fluorite-type CuAl2 (Fm-3m) by PBEsol => mean density of states in a window of roughly ±0.2 eV centred on EF 0.278 states/eV per atom, mean magnitude of the group velocity on the Fermi surface 11.42 10⁵ m/s
SSeZr (No. 156) by LDA => bulk elastic modulus 41 GPa
Nb2W2CN (P4mm) by PBE (remark: doubtful: it includes the strain energy of another functional's geometry) => formation energy from the elements -0.54 eV atom⁻¹
CdHgS₂ (No. 166) by AM05 => volume 20.2 Å³/atom
NbW2MoSe8 (Pmm2), +1.5% biaxial strain in the (010) plane, other dimensions held by GFN1-xTB (tight binding) (remark: doubtful: the average over energy may be far from the value at the Fermi level itself, and can even change the other way) => mean density of states in a window of roughly ±0.4 eV centred on EF 0.311 states/eV per atom
zinc-blende CSn, P = 8 GPa by PBE => lattice parameter a 4.993 Å, volumetric mass density 6.976 g/cm³, ⟨dNN⟩ 2.162 Å, minimum first-shell distance around C 2.162 Å, largest C–ligand distance in the first coordination shell 2.162 Å, volumetric strain -5.565 %
B₄La₂Pt₃Ru₃ (No. 191) by PET-OMat-S (machine-learned potential) => volume 14.2 Å³/atom
C₂VZr (No. 123) by PBEsol => elastic stiffness constant C13 112.8 GPa, elastic stiffness constant C33 563.4 GPa, elastic stiffness constant C44 161.4 GPa, Poisson's ratio νH in the Hill approximation 0.219, polycrystalline longitudinal sound velocity 8.834 km/s, polycrystalline shear wave velocity 5.300 km/s
CuIn2GeO6 (P-6m2) by MACE-MPA-0 (machine-learned potential) => volume 12.1 Å³/atom
GaLi₃ (No. 225) by PBE+D3 => volume 15.0 Å³/atom
Al₄N₃P (No. 6) by PET-MAD-S 1.6 (machine-learned potential) => formation energy from the elements -1.16 eV atom⁻¹
O₄SiSn (No. 7), biaxially strained by -2% in the (001) plane by TPSS (remark: doubtful) => directionally averaged hole effective mass (harmonic mean) 5.088 m_e
NbO₈Ti₂V (No. 71), biaxially strained by -0.8% in the (010) plane by PBEsol => largest Ti–ligand distance in the first coordination shell 1.964 Å, strain perpendicular to the (010) plane 0.287 %
Cl₂CuI₂Sb (No. 156), P = 1 GPa by LDA => calculated E_gap 0.00 eV
RuPdZnPb (P4mm), -0.8% biaxial strain in the (001) plane by PET-MAD-S 1.6 (machine-learned potential) => volume 16.2 Å³/atom
HfSn2S5Se (P3m1) by r2SCAN+D3(BJ) => lattice parameter a 3.676 Å, c 17.95 Å, volumetric mass density 5.181 g/cm³, ⟨dNN⟩ 2.577 Å
t-Te, biaxially strained by +2% in the (0001) plane, cell otherwise fixed by PBE => ⟨dNN⟩ 2.878 Å, minimum first-shell distance around Te 2.878 Å, largest Te–ligand distance in the first coordination shell 2.878 Å
Hf6TaNbC8 (C2/m), -3% biaxial strain in the (001) plane by r2SCAN => calculated E_gap 0.00 eV
cubic BaCl₂ (No. 225) by PBEsol => bulk elastic modulus 34 GPa; vs observed: BaCl2 (Pnma): bulk modulus = 47.2 GPa
Mg₂O₃Zn (No. 164), biaxially strained by +1% in the (0001) plane by PET-OMat-S (machine-learned potential) => volume 10.0 Å³/atom
In3PAs2 (P3m1) by LDA => volumetric mass density 5.465 g/cm³, ⟨dNN⟩ 2.573 Å, lattice parameter a 4.221 Å, c 20.69 Å, In-site bond length averaged over the 4 nearest neighbours 2.586 Å
Ti3NiSi4 (Pmc21), -0.5% biaxial strain in the (001) plane by PBE => largest Si–ligand distance in the first coordination shell 2.800 Å, strain perpendicular to the (001) plane 0.604 %
Ni₂Si₄TaTi (No. 10) by PBE => formation energy from the elements -0.42 eV atom⁻¹
CO2 (P6422) by PBEsol (remark: doubtful) => calculated minimum direct energy gap 6.288 eV